Compound; Space group; Functional; Energy of formation [eV/atom]
Na2Mg4Hg5; #72; r²SCAN; -0.2